DFT results

O/Ge(100), coverage 18.8 O nm⁻², adsorbed on the clean p(2×2) buckled-dimer reconstruction, A = 1.28 nm² per surface cell; r2SCAN+rVV10 (remark: a rebuilt layer, which a real surface needn't reach; from a provisional projection); pre-modification mean ICOHP of the Ge-Ge back bonds that survive, at surface Ge that becomes bonded to 1 added O: -5.11 eV; post-modification mean ICOHP of surviving Ge-Ge back bonds at surface Ge bonded to 1 added O: -5.20 eV